Simulation summary

HfSiC2 (P3m1), Sb substituting for Si (site 2 of 2), 1 in 8 by revPBE -> total magnetic moment per cell 1 μ_B, largest atomic spin magnetic moment 0.083 μ_B